Computed values

HSE06 gives AlBiO3 (Cmcm, #63) a net magnetic moment of 0.00 μB per atom.
r2SCAN predicts that F6NaScTl2 (Fm-3m, #225) has a net magnetic moment of 0.00 μB per atom.
r2SCAN gives Ag2O (I41/amd) a net magnetic moment of 0.00 μB per atom.
r2SCAN gives SSe3SiSr2 (P21, #4) a net magnetic moment of 0.00 μB per atom.
r2SCAN+rVV10 predicts that IrLaSi2 (Cmcm, #63) has a net magnetic moment of 0.00 μB per atom.
r2SCAN+rVV10 gives NaAlBr4 (I-42m) a net magnetic moment of 0.00 μB per atom.
HSE06 gives silver telluride (Pbcm, #57) a net magnetic moment of 0.00 μB per atom.
r2SCAN+rVV10 gives Na2VO2N (Pna21) a net magnetic moment of 0.00 μB per atom.
r2SCAN+rVV10 gives CuNbTe2 (P21/m, #11) a net magnetic moment of 0.00 μB per atom.
PBEsol gives RuRhCuSn (F-43m) a net magnetic moment of 0.00 μB per atom.
LDA gives BeC2N2S2 (C2, #5) a net magnetic moment of 0.00 μB per atom.
r2SCAN predicts that LiMgSCl (P4/nmm) has a net magnetic moment of 0.00 μB per atom.
r2SCAN+rVV10 predicts that Cu8KSe8 (I4/mmm, #139) has a net magnetic moment of 0.00 μB per atom.
HSE06+D3 predicts that BrCaCdSb (P-3m1, #164) has a net magnetic moment of 0.00 μB per atom.
PBEsol predicts that LiPdCd2 (Fm-3m) has a net magnetic moment of 0.00 μB per atom.
r2SCAN+rVV10 predicts that SrCuSbOS2 (P21/m) has a net magnetic moment of 0.00 μB per atom.